* rhombohedral Hf2TiCN (space group R3m, rhombohedral): HSE density of states within about 0.2 eV of the Fermi energy 0.446 states/eV per atom
* Sr2PdPtSn6 (space group Amm2): WC density of states within about 0.2 eV of the Fermi energy 0.374 states/eV per atom
* rhombohedral La2FeSn (space group R3m, rhombohedral): HSE (remark: not the ground state; doubtful: it relaxed to a cell whose proportions differ from the given one's by over 8%) density of states within about 0.2 eV of the Fermi energy 0.430 states/eV per atom, spin polarisation of the electronic states near the Fermi level 30.78 %, maximum atom-resolved spin moment 3.057 μB
* MgNb2Si2 (space group P4/mbm), on the lattice of MgMo2Si2: SOGGA density of states within about 0.2 eV of the Fermi energy 0.688 states/eV per atom
* TiPtAl5 (space group P4/mmm): GGA-PBEsol density of states within about 0.2 eV of the Fermi energy 0.488 states/eV per atom, Voigt–Reuss–Hill shear modulus 56.19 GPa, VRH-averaged elastic modulus E 146.0 GPa, C11 217.2 GPa, C12 50.39 GPa, C13 91.96 GPa
* cubic ZrV4Mo (space group F-43m, cubic): GGA-PBEsol (remark: doubtful: the average over energy may be far from the value at the Fermi level itself, and can even change the other way) density of states within about 0.2 eV of the Fermi energy 1.415 states/eV per atom
* Ba2Zn3 (space group Immm): HSE density of states within about 0.2 eV of the Fermi energy 0.559 states/eV per atom
* W6GeSi2 (space group P-62m): LDA density of states within about 0.2 eV of the Fermi energy 0.599 states/eV per atom
* Pt2Mo-type VNi2 (space group Immm, orthorhombic), ε_[001] = +3%, uniaxial: LDA density of states within about 0.2 eV of the Fermi energy 0.828 states/eV per atom, mean carrier speed at the Fermi energy 3.524 10⁵ m/s, E_strained − E_unstrained 8.088 meV/atom, longitudinal stress in uniaxial tension (+) or compression (−) 7.938 GPa
* orthorhombic Ni3S (space group Cmcm, orthorhombic), +1.5% (001) biaxial strain: r2SCAN+rVV10 density of states within about 0.2 eV of the Fermi energy 0.880 states/eV per atom, E_strained − E_unstrained 3.351 meV/atom, mean in-plane normal stress in the tension-positive convention 2.981 GPa
* trigonal As5P3 (space group P3m1, trigonal), +3% strain along [11-20], no Poisson relaxation: rev-vdW-DF2 density of states within about 0.2 eV of the Fermi energy 0.153 states/eV per atom
* CsCl-type ruthenium monoaluminide, +1.5% (110) biaxial strain: vdW-DF3-opt2 density of states within about 0.2 eV of the Fermi energy 0.819 states/eV per atom, mean carrier speed at the Fermi energy 5.405 10⁵ m/s, E_strained − E_unstrained 7.329 meV/atom, mean in-plane normal stress in the tension-positive convention 5.684 GPa
* Ge6SiC (space group P3m1): HSE density of states within about 0.2 eV of the Fermi energy 0.061 states/eV per atom
* cubic LiPd2Sn (space group Fm-3m, cubic), at the lattice parameters of ZrPd2Sn: r²SCAN density of states within about 0.2 eV of the Fermi energy 0.429 states/eV per atom, mean carrier speed at the Fermi energy 8.395 10⁵ m/s
* Nb3Mo5 (space group Im-3m): revTPSS density of states within about 0.2 eV of the Fermi energy 0.508 states/eV per atom
* orthorhombic Ag2In (space group Cmcm, orthorhombic), +1.5% (001) biaxial strain: HISS density of states within about 0.2 eV of the Fermi energy 0.235 states/eV per atom, mean in-plane normal stress in the tension-positive convention 1.725 GPa